Computed values

compound  symmetry  system  functional  ionization potential [eV]  measured
Mg4CN4  Pnma  (2 1 0)-oriented surface  DFT-r2SCAN  3.98  -
MoO3-II  P21/m  (001) surface  r²SCAN+rVV10  8.88  MoO3 (Pnma): ionisation energy 9.5 eV